Mg2Ni5Si4 [Fmmm, No. 69] was studied in r²SCAN, where its L* equals 77, its CIELAB a* equals 0.00, its CIELAB b* equals 5 and its CIELAB chroma C* equals 6. MgCu4Sn-type GdMgNi4 was studied in r²SCAN, where its L* equals 80, its CIELAB a* equals 3, its CIELAB b* equals 8 and its CIELAB chroma C* equals 9. Within r²SCAN, Ti8Sn2C3N3 [P-3m1, No. 164] is found to have a L* of 79, a CIELAB a* of 4, a CIELAB b* of 7 and a CIELAB chroma C* of 8. Within r²SCAN, Ta4Mn5Al [P4/mmm, No. 123] is found to have a L* of 79, a CIELAB a* of 1, a CIELAB b* of 1 and a CIELAB chroma C* of 1. tetragonal InTe was studied in r2SCAN+rVV10, where its L* equals 74, its CIELAB a* equals -2, its CIELAB b* equals -6 and its CIELAB chroma C* equals 6. Within r²SCAN, Ca3La2Rh2 [C2/m, No. 12] is found to have a L* of 77, a CIELAB a* of 1, a CIELAB b* of 5 and a CIELAB chroma C* of 5. Within r²SCAN, AuHf4N3 [P6_3/mmc, No. 194] is found to have a L* of 83, a CIELAB a* of 3, a CIELAB b* of 4 and a CIELAB chroma C* of 5. Within r²SCAN, Sr3PtAl3Ge2 [P-62m, No. 189] is found to have a L* of 78, a CIELAB a* of -3, a CIELAB b* of 8 and a CIELAB chroma C* of 8. Within r²SCAN, HfPt5P [P4/mmm, No. 123] is found to have a L* of 78, a CIELAB a* of 2, a CIELAB b* of -3 and a CIELAB chroma C* of 3. Within r²SCAN, Zr3TaNi2 [Fmm2, No. 42] is found to have a L* of 83, a CIELAB a* of -1, a CIELAB b* of 7 and a CIELAB chroma C* of 7. Within r²SCAN, ScMg2SnC [P4/mmm, No. 123] is found to have a L* of 70, a CIELAB a* of 5, a CIELAB b* of 0.00 and a CIELAB chroma C* of 5. ScMg2Bi [P4/mmm] was studied in r²SCAN, where its L* equals 78, its CIELAB a* equals -3, its CIELAB b* equals 3 and its CIELAB chroma C* equals 5. Within r²SCAN, CaZrPt2 [P4/mmm] is found to have a L* of 75, a CIELAB a* of 6, a CIELAB b* of 4 and a CIELAB chroma C* of 7. Zr6In5Ga [Immm] was studied in r²SCAN, where its L* equals 74, its CIELAB a* equals 3, its CIELAB b* equals 1 and its CIELAB chroma C* equals 3. Within r²SCAN, CaYIrGa [Amm2] is found to have a L* of 79, a CIELAB a* of -1, a CIELAB b* of 6 and a CIELAB chroma C* of 6. Within r²SCAN, ScIn7 [Fm-3m, No. 225] is found to have a L* of 91, a CIELAB a* of 1, a CIELAB b* of 0.00 and a CIELAB chroma C* of 1.